First-principles data

crystal; space group; system; theory; remark; result
GaSb (F-43m) with a substitutional germanium concentration of 1.1×10²¹ cm⁻³ (6.25% of the gallium sublattice); -; periodic array of neutral dopants, at the undoped r2SCAN+rVV10 lattice; r2SCAN; not checked against measurements; spin–orbit coupling (SOC) contribution to the Fermi level position above the conduction band bottom for rigid-band filling of the pure host to the same electron density -0.006 eV
GaSb (space group F-43m) doped with 5.5×10²⁰ cm⁻³ Pb occupying 3.12% of the Ga sublattice; -; periodic array of neutral dopants, at the undoped r2SCAN+rVV10 lattice, no spin-orbit coupling; TASK on r2SCAN geometries; "not checked against measurements; its carriers are neither clearly free nor bound"; "change in energy on doping of the lowest component of the split majority-spin conduction band edge -0.475 eV; lowest majority-spin CBM sublevel spectral weight 14 %; doping-induced shift of the second-lowest majority-spin CBM sublevel -0.009 eV; w2 of the split conduction band minimum (majority spin) 83 %"
amorphous In-Ga-Zn oxide (In:Ga:Zn = 1:1:2); -; "H atom (of a hydroxyl; nearest O at 0.985 and 1.80 Å; its O has Zn at 1.94 Å (which has 4 O), Zn at 2.07 Å (4 O), In at 2.30 Å (6 O)) at an O vacancy holding two H (charge +2; as one H on metal and a hydroxyl; the missing O was bonded to 2 In and 2 Zn; nearest metals Zn at 1.9 Å, In at 2.2 Å, In at 2.5 Å, Zn at 2.6 Å and Ga at 3.3 Å)"; r2SCAN; "such values missed their lab check, which had only other elements; a learned potential made the glass"; "NQCC C_Q for ²H 0.237 MHz; ηQ 0.05"
PH* on Al/Cu-terminated θ-CuAl2(101); -; -; rev-vdW-DF2; this method missed its lab check; formation energy with PH3(g) and H2(g) as reference states -0.75 eV
O-deficient site (V_O) with 2 H added, close to the a-HfO2/a-SiO2 interface; -; 5.5 Å into the amorphous SiO2 from interface 1; HSE06; "one site in one model; this method missed its lab check"; isotropic HFCC (29Si) of the atom with the largest spin population, charge state +1 -1024.1 MHz
C-type yttria; -; Cu_Y, on the Y site with 6 O neighbours at a mean 2.28 Å, net spin 1 μB at charge -1 and 0 μB at charge -2; HISS; "it has rearranged away from the named sites; such barriers missed their lab check, and real ones can be far lower"; "ΔEb for electron capture, q = -1 (classical, from potential energy curves along the configuration coordinate) 0.09 eV; Marcus electron-capture barrier, q = -1 0.06 eV"
tantalum (Ta); P42/mnm; S_i diffusion, in the fastest direction, along [001]; PBEsol + harmonic transition-state theory on rescaled r2SCAN geometries and vibrations; not checked against measurements; "log₁₀[D(100 °C)/(m² s⁻¹)] -20.2; log₁₀[D(400 °C)/(m² s⁻¹)] -14.0; log₁₀[D(800 °C)/(m² s⁻¹)] -11.1; apparent activation energy of the diffusion coefficient at 400 °C 1.02 eV; log₁₀[D₀/(m² s⁻¹)] at 400 °C -6.4"
Ta2O5 in the amorphous state; -; reaction Ta-O + H2S → Ta-SH + H-O of one molecule with one Ta-O bond, at one 1.84 Å bond picked for a low transition state, with the attacked Ta bonded to 6 O, and the leaving O to 2 Ta at an angle of 141° to the bond; PBE0-D3(BJ) on r2SCAN+rVV10 geometries; "a learned potential made the glass; the attacked bond doesn't fully break; a higher saddle may lie on the way"; calculated zone-center band gap of the transition-state supercell 4.16 eV
the reaction Ni(tmeda)Cl2* → Ni(tmeda)Cl* + Cl* on Ni/Si-terminated NiSi(111) precovered with 3.9 I per nm²; -; 1.54 nm² cell, tmeda: tetramethylethylenediamine; rev-vdW-DF2; "this method missed its lab check on clean surfaces' barriers; any barrier to entering the layer is left out"; apparent activation barrier, referenced to the gas-phase reactant -1.20 eV
monoclinic ZnGaInO4; #10; Tc on the Ga site, Ga and Zn ordered in rows, charge 0, spin 2, about Cs symmetry, nucleus: Tc with 5 O at 2.00 to 2.20 Å, part of the defect and with the most spin; DD-PBE0 on HSE06 geometries; "transition-metal guests' couplings missed their lab check; the orbital term is left out, and may be large"; "⁹⁹Tc Fermi contact coupling -249 MHz; ⁹⁹Tc dipolar hyperfine constant b (A∥ = a + 2b) -28.2 MHz"
antiparallel bilayer of CdI2-structured ZnBr2 atop GaSe in the AbbA BaC stacking order; -; sites lettered from the bottom, anions in capitals, strained to a common lattice; HSE06 on r2SCAN+rVV10 geometries; not checked against measurements; "E_VBM relative to the top-surface vacuum level, at k = Γ + 0.21(K − Γ) -6.235 eV; VBM weight on layer 1 from the bottom 96 %; VBM weight on layer 2 from the bottom 4 %; Γ-valley conduction band edge Ec relative to the vacuum level on the upper side -3.307 eV; CBM weight on layer 1 from the bottom 83 %; CBM weight on layer 2 from the bottom 17 %"
Q³ α-cristobalite SiO2(101) surface (4.9 SiOH nm⁻²); -; "band of the bend of OH bonded to Hf (mixed with the bend of OH bonded to Hf and Si; one mode per cell) at the reacting site after the step Hf-O-H* + SiCl4 → Hf-O-SiCl3* + HCl (earlier: HfCl4 binds at O-H and loses Cl as HCl, then H2O replaces the grafted group's Cl with OH, releasing HCl (three times)), 1.6 nm² cell"; rev-vdW-DF2; "such values missed their lab check in r2SCAN+rVV10; the product may have lower forms; less sure, as it couples to atoms that were held"; vibrational frequency in the harmonic approximation 501 cm-1